Simulation summary

polar orthorhombic (Pca21) HfO2 with Nb on 6.25% of the cation sites and N on 3.12% of the anion sites, stress-free, one quasi-random Hf30Nb2O62N2 cell, uniform polarization reversal with the polar and spacer layers swapping roles; DFT (PBEsol) (remark: not checked against measurements); energy barrier for polarization reversal 81.6 meV per formula unit; E_reversed − E_initial (dopants fixed in place) 2.9 meV per formula unit; switched charge density along c divided by two (Ps) 55.4 μC cm⁻²
polar orthorhombic (Pca21) Hf0.5Zr0.5O2 with Ce on 6.25% of the cation sites, uniform switching through the tetragonal structure, (111) film, ε_biax = +3%, one quasirandom Hf15Zr15Ce2O64 cell; DFT-LDA (remark: not checked against measurements; the tetragonal structure is no minimum here, so the path may pass by others); energy barrier for polarization reversal 18.1 meV per formula unit; E_reversed − E_initial (dopants fixed in place) -9.7 meV per formula unit; switched charge density along c divided by two (Ps) 44.3 μC cm⁻²
polar orthorhombic (Pca21) HfO2 with La on 3.12% of the cation sites, Gd on 3.12% of the cation sites and compensating vacancies on 1.56% of the O sites, stress-free, one quasi-random Hf30LaGdO63 cell, lowest unconstrained path found for polarization reversal in 32 formula units; HSE06 on r2SCAN+rVV10 geometries (remark: not checked against measurements); energy barrier for polarization reversal 56.2 meV per formula unit
wurtzite Al0.67Sc0.33N with 8.33% Y on the cation sublattice, (0001) film, -1% biaxial strain, one Al28Sc16Y4N48 SQS, lowest-barrier unconstrained switching path found, 48 f.u.; HSE06 on r2SCAN+rVV10 geometries (remark: not checked against measurements); energy barrier for polarization reversal 65.8 meV per formula unit
polar orthorhombic (Pca21) HfO2 with Ba on 3.12% of the cation sites and compensating vacancies on 1.56% of the O sites, (111) film at +2% biaxial strain, one quasi-random Hf31BaO63 cell, lowest unconstrained path found for polarization reversal in 32 formula units; DFT-LDA (remark: not checked against measurements); energy barrier for polarization reversal 30.9 meV per formula unit
polar orthorhombic (Pca21) HfO2 with Mg on 3.12% of the cation sites and compensating vacancies on 1.56% of the O sites, (001) film, -3% biaxial strain, one Hf31MgO63 SQS, lowest-barrier unconstrained switching path found, 32 f.u.; DFT-LDA (remark: not checked against measurements; the path passes a structure below both polar states); energy barrier for polarization reversal 28.8 meV per formula unit
Mg and V co-doped wurtzite AlN (16.7% and 8.33% of cation sites, respectively), no applied stress, one quasirandom Al36Mg8V4N48 supercell, lowest-energy route found for polarity inversion of 48 f.u., path unconstrained; r2SCAN meta-GGA (remark: not checked against measurements); energy barrier for polarization reversal 79.6 meV per formula unit
polar orthorhombic (Pca21) HfO2 with Fe on 18.8% of the cation sites and compensating vacancies on 4.69% of the O sites, zero external stress, one special quasi-random Hf26Fe6O61 cell, domain-wall-free switching with interchange of the spacer and polar layers; DFT-LDA (remark: not checked against measurements; an electronic state is unsure); energy barrier for polarization reversal 22.6 meV per formula unit; E_reversed − E_initial (dopants fixed in place) 11.4 meV per formula unit; switched charge density along c divided by two (Ps) 43.4 μC cm⁻²